PtCoNiPdSi8 [R3m]
functional: PET-OMat-S (machine-learned potential)
lowest zone-center optical phonon frequency (negative if imaginary): 39.51 cm^-1

Ge2SnSe2Te [Imm2]
functional: PET-MAD-S 1.6 (machine-learned potential)
lowest zone-center optical phonon frequency (negative if imaginary): -108.0 cm^-1